trigonal Cd2HgS3 in P3m1, neutral point defect Va_Cd (site 2 of 2), 24-atom supercell, elemental reference states by PET-OMat-S (machine-learned potential) → defect formation energy 3.79 eV
triclinic Cd5ZnS2Te4 in P1, neutral point defect O_i, 24-atom supercell, elemental reference states by BEEF-vdW (remark: doubtful: it includes the strain energy of another functional's geometry) → defect formation energy -0.47 eV
Ca2Pd6Sn in P-3, neutral Pd vacancy, 27-atom cell, from the pure elements by HSE06 (remark: doubtful: it includes the strain energy of another functional's geometry) → defect formation energy 1.40 eV
tetragonal Ba2Au3InGa4 in P-4m2, neutral point defect Va_Ba, 30-atom supercell, elemental reference states by PET-OMat-S (machine-learned potential) → defect formation energy 2.86 eV
monoclinic InGa3Al2Sb6 in C2, neutral point defect Sb_Ga (site 1 of 3), 36-atom supercell, elemental reference states by PBEsol → defect formation energy 1.58 eV
hexagonal SrAuAs in P-6m2, neutral point defect As_i, 36-atom supercell, elemental reference states by SOGGA (remark: doubtful: it includes the strain energy of another functional's geometry) → defect formation energy 1.26 eV
orthorhombic CaLa3Te4 in Cmmm, neutral point defect Va_Te (next to 1 Ca and 5 La), 32-atom supercell, elemental reference states by PBEsol → defect formation energy 4.03 eV
tetragonal MgLa2Sn8 in P4/mmm, neutral point defect H_i, 33-atom supercell, elemental reference states by PBEsol (remark: doubtful) → defect formation energy 0.43 eV
rhombohedral TaIrCoAl in R3m, neutral point defect Va_Ir, 32-atom supercell, elemental reference states by PBEsol → defect formation energy 2.73 eV
trigonal PdPtSn in P31m, neutral point defect Va_Sn (next to 3 Pd and 6 Pt), 27-atom supercell, elemental reference states by PBEsol → defect formation energy 2.65 eV
tetragonal CaLaZn in I4mm, neutral point defect Va_Ca, 27-atom supercell, elemental reference states by r2SCAN → defect formation energy 1.86 eV
tetragonal Ru2CoNiAl4 in P4/mmm, neutral point defect Va_Co, 32-atom supercell, elemental reference states by MACE-MPA-0 (machine-learned potential) → defect formation energy 1.61 eV
TaW3S2Se6 in Pm, neutral Se vacancy (site 3 of 6), 24-atom cell, from the pure elements by r²SCAN+rVV10 → defect formation energy 2.74 eV
cubic NaLi2Sb in Fm-3m, neutral point defect Li_Sb, 32-atom supercell, elemental reference states by MACE-MPA-0 (machine-learned potential) → defect formation energy 3.14 eV
tetragonal YScRhPt in P4mm, neutral point defect Va_Sc, 32-atom supercell, elemental reference states by r2SCAN → defect formation energy 3.32 eV
Ga6Se5S in P3m1, neutral Se vacancy (site 2 of 5), 36-atom cell, from the pure elements by LDA (remark: doubtful: it includes the strain energy of another functional's geometry) → defect formation energy 2.93 eV
monoclinic Sn2Ge3C in Cm, neutral point defect Va_Ge (next to 1 C), 30-atom supercell, elemental reference states by r2SCAN → defect formation energy 0.60 eV
cubic ordered K0.5Rb0.5UO3 in Fm-3m, neutral point defect Va_Rb, 40-atom supercell, elemental reference states by PBEsol → defect formation energy 1.90 eV
monoclinic Zr2Sn3Se10 in C2/m, neutral point defect Va_Sn (site 2 of 2), 30-atom supercell, elemental reference states by rVV10 (remark: doubtful: it relaxed to a cell whose proportions differ from the given one's by over 8%) → defect formation energy 2.42 eV
NbPt6In in P4/mmm, neutral C interstitial, 32-atom cell, from the pure elements by PBEsol → defect formation energy 3.96 eV
rhombohedral InGa5Sb6 in R3, neutral point defect Ga_i, 24-atom supercell, elemental reference states by LDA (remark: doubtful: it includes the strain energy of another functional's geometry) → defect formation energy 0.98 eV
orthorhombic PuOsB4 in Cmmm, neutral point defect Va_B (site 3 of 3), 24-atom supercell, elemental reference states by MACE-MPA-0 (machine-learned potential) (remark: not the ground state) → defect formation energy 1.26 eV
orthorhombic CsNa2As in Pmmn, neutral point defect Va_As, 32-atom supercell, elemental reference states by PBEsol → defect formation energy 2.42 eV
AgS2 in P2/c, neutral S vacancy (site 2 of 2), 24-atom cell, S-rich by HSE06 (remark: doubtful: it includes the strain energy of another functional's geometry) → defect formation energy 1.14 eV
hexagonal TiMoN2 in P63/mmc, neutral point defect Va_Mo, 32-atom supercell, elemental reference states by MACE-MPA-0 (machine-learned potential) → defect formation energy 1.65 eV
monoclinic Hf2Ta3Si4 in P21/c, neutral point defect Va_Si (next to 3 Hf, 1 Si and 5 Ta), 36-atom supercell, elemental reference states by GAM (remark: doubtful: it includes the strain energy of another functional's geometry) → defect formation energy 4.35 eV
Tl2ZnSiTe4 in I-42m, neutral Te vacancy, 32-atom cell, from the pure elements by LDA → defect formation energy 1.76 eV
hexagonal NbMo3C2N2 in P-6m2, neutral point defect Va_Mo (next to 6 C), 32-atom supercell, elemental reference states by mBEEF (remark: doubtful: it includes the strain energy of another functional's geometry) → defect formation energy 5.94 eV
LiSnBr3, neutral point defect Va_Li in a sheet, 20-atom supercell, elemental reference states by r2SCAN → defect formation energy 3.48 eV
cubic Fr3IrF6 in Fm-3m, neutral point defect Va_Ir, 40-atom supercell, elemental reference states by r2SCAN (remark: doubtful) → defect formation energy 3.93 eV
monoclinic Ba2SrPbSe4 in P2/m, neutral point defect Pb_Se (next to 3 Ba, 2 Pb and 1 Sr), 32-atom supercell, elemental reference states by r²SCAN+rVV10 → defect formation energy 4.30 eV
rhombohedral SnGe2Si4 in R3m, neutral point defect Va_Si (site 2 of 8), 42-atom supercell, elemental reference states by r²SCAN+SOC (remark: doubtful: it includes the strain energy of another functional's geometry) → defect formation energy 1.41 eV